| Crystal | System | Functional | Remark | Shortest nonbonded distance from adsorbate Ti to surface Cl [Å] | Largest change in Ti-Cl bond length on adsorption [Å] |
|---|---|---|---|---|---|
| TiCl4 on the GaN(0001) surface with three Cl atoms per four top-layer Ga | adsorbed as the whole molecule, 0.95 per square nanometre | r2SCAN+rVV10 | the slab has an unscreened polarization field | 3.79 | 0.005 |